DFT results

formula	space group	system	method	remark	effective mass of electrons [m0]
monoclinic In2GaAlS5O	Cm, #8	-2.4% uniaxial deformation along [010]	optB88-vdW	-	0.18
orthorhombic AgAuS	Fddd, #70	+2.4% biaxial strain parallel to (001), zero out-of-plane strain	PBEsol	doubtful: the gap is so narrow that the bands may be inverted	0.18
orthorhombic ZnGeN2	-	under biaxial strain of +2.4% in the (010) plane	GLLB-SC	-	0.17
monoclinic Y2ZnZrO6	P2_1/c, #14	-	PBEsol	doubtful	0.95
monoclinic Ba2LaAg5S6	C2/m, #12	under biaxial strain of -1.2% in the (001) plane	PBEsol	-	0.54
monoclinic WMoSe2Te2	Cm, #8	+2.4% uniaxial deformation along [010]	GLLB-SC	-	0.54
tetragonal Sn2GeSiO8	I-4, #82	under biaxial strain of -0.75% in the (100) plane	PBEsol+D3	-	0.20
HfGe2Si3N8	Pm	-	PBE	-	0.45